Calculated properties

According to PET-OMAD-S (machine-learned potential), MoV2 (Fd-3m) (remark: without LO-TO splitting) has a highest Γ-point phonon frequency of 444 cm^-1.
At the PET-OMAD-S (machine-learned potential) level, ZnSiN2 (P3m1) (+1% uniaxial strain along [0001]) (remark: without LO-TO splitting) shows a highest Γ-point phonon frequency of 990 cm^-1.